{"compound": "MoO2Br2* → MoOBr2* + O* on Mo(110) precovered with 23.2 B/nm²", "system": "simulation cell of 1.12 nm² in the surface plane", "method": "rev-vdW-DF2", "zero-point correction to the forward barrier [eV]": -0.01}
{"compound": "reaction Ru(CH2CHCHCH2)(PhEt)* → Ru(CH2CHCHCH)(PhEt)* + H* on Ru(0001) precovered with 3.8 NH per nm²", "system": "1.59 nm² cell, PhEt: ethylbenzene", "method": "rev-vdW-DF2", "zero-point correction to the forward barrier [eV]": -0.15}
{"compound": "As dangling bond backed by two Ga and one As, near the Al2O3/As-terminated GaAs(001) interface", "system": "1.2 Å into the GaAs from interface 1, the upper As-terminated (001) face of GaAs against Al2O3, total charge +1, reaction: As-H → bare As + H in a nearby bond", "method": "r²SCAN", "remark": "one path at one site in one model; a route with other bond changes is lower; the bonds that change differ from those named; more than one step, with one saddle converged; only H's modes are counted; not checked against measurements", "zero-point correction to the forward barrier (with hydrogen) [eV]": -0.111, "zero-point correction to the forward barrier (with deuterium) [eV]": -0.079, "zero-point correction to the reverse barrier (with hydrogen) [eV]": -0.112, "zero-point correction to the reverse barrier (with deuterium) [eV]": -0.079, "zero-point correction to the reaction energy (with hydrogen) [eV]": 0.001, "zero-point correction to the reaction energy (with deuterium) [eV]": 0.000}
{"compound": "Ge•(Si₂Ge) dangling bond near the relaxed Si0.25Ge0.75(001)/SiO2 boundary", "system": "0.9 Å into the Si0.25Ge0.75 from interface 1, total charge -1, reaction: Ge-H + H in a bond of the channel → bare Ge + H2", "method": "r²SCAN", "remark": "one path at one site in one model; the bonds that change differ from those named; only H's modes are counted; the same calculation in HSE06 missed its lab check", "zero-point correction to the forward barrier (with hydrogen) [eV]": -0.056, "zero-point correction to the forward barrier (with deuterium) [eV]": -0.040, "zero-point correction to the reverse barrier (with hydrogen) [eV]": 0.012, "zero-point correction to the reverse barrier (with deuterium) [eV]": 0.008, "zero-point correction to the reaction energy (with hydrogen) [eV]": -0.068, "zero-point correction to the reaction energy (with deuterium) [eV]": -0.048}
{"compound": "C adatom dangling bond above a second-layer C, backed by three Si, near the SiO2/4H-SiC interface on the polar faces", "system": "0.5 Å into the amorphous SiO2 from interface 1, the Si face, (0001), of 4H-SiC against SiO2, total charge +1, reaction: among the atoms of C-H + H on an anion, a step that breaks C-H and C-H and forms C-C, Si-C and H-H", "method": "r²SCAN", "remark": "one path at one site in one model; a more direct path may be much lower; more than one step, with one saddle converged; only H's modes are counted, with one too many at the saddle; the same calculation in HSE06 missed its lab check", "zero-point correction to the forward barrier (with hydrogen) [eV]": -0.208, "zero-point correction to the forward barrier (with deuterium) [eV]": -0.147, "zero-point correction to the reverse barrier (with hydrogen) [eV]": 0.020, "zero-point correction to the reverse barrier (with deuterium) [eV]": 0.014, "zero-point correction to the reaction energy (with hydrogen) [eV]": -0.228, "zero-point correction to the reaction energy (with deuterium) [eV]": -0.161}